formula & system & functional & remark & electric quadrupole interaction constant C_Q(⁶⁷Zn) [MHz] & EFG tensor asymmetry \\
\hline
amorphous InGaZnO4 of low density (5.24 g/cm³) & Zn atom (bonded to 4 O; 3.72 Å from the defect) at an O vacancy (charge +2; the missing O was bonded to 2 Ga and 1 Zn; nearest metals Ga at 1.8 Å, Ga at 2.0 Å, Zn at 2.3 Å, Zn at 3.0 Å and Zn at 3.7 Å) & DFT (r2SCAN) & such values missed their lab check; a learned potential made the glass; includes a lasting rearrangement of the glass & -16.2 & 0.32 \\